Simulation summary

| formula | symmetry | method | result |
|---|---|---|---|
| VSe2 | C2/m | r2SCAN+rVV10 | product of resistivity and electron mean free path along the least favourable axis 465 ×10⁻¹⁶ Ω m²; transport spin polarisation -38 % |
| Zr2Se3 | P-31c | DFT-r2SCAN | product of resistivity and electron mean free path along the least favourable axis 141 ×10⁻¹⁶ Ω m² |
| V4NiRh4 | I4/mmm | DFT-r2SCAN | product of resistivity and electron mean free path along the least favourable axis 18.5 ×10⁻¹⁶ Ω m² |
| Al<sub>4</sub>CoY | #51 | DFT-r2SCAN | product of resistivity and electron mean free path along the least favourable axis 42.9 ×10⁻¹⁶ Ω m² |
| Hf<sub>2</sub>Pd<sub>9</sub>Sn | #123 | DFT-r2SCAN | product of resistivity and electron mean free path along the least favourable axis 104 ×10⁻¹⁶ Ω m² |
| Co<sub>2</sub>LaTi<sub>2</sub> | #139 | DFT-r2SCAN | product of resistivity and electron mean free path along the least favourable axis 17.8 ×10⁻¹⁶ Ω m² |
| Ca5Sn3H | I4/mcm | DFT-r2SCAN | product of resistivity and electron mean free path along the least favourable axis 60.6 ×10⁻¹⁶ Ω m²; transport spin polarisation -39 % |
| As<sub>2</sub>GaSc<sub>6</sub> | #189 | DFT-r2SCAN | product of resistivity and electron mean free path along the least favourable axis 51.6 ×10⁻¹⁶ Ω m²; transport spin polarisation -16 % |
| Mg2Pd5Sb2 | P4/mmm | DFT-r2SCAN | product of resistivity and electron mean free path along the least favourable axis 22.0 ×10⁻¹⁶ Ω m² |
| RhZn<sub>3</sub> | #59 | DFT-r2SCAN | product of resistivity and electron mean free path along the least favourable axis 15.2 ×10⁻¹⁶ Ω m² |
| La<sub>2</sub>SeSn | #141 | r2SCAN+rVV10 | product of resistivity and electron mean free path along the least favourable axis 82.3 ×10⁻¹⁶ Ω m² |
| AuPd<sub>6</sub>Sb | #187 | DFT-r2SCAN | product of resistivity and electron mean free path along the least favourable axis 24.0 ×10⁻¹⁶ Ω m² |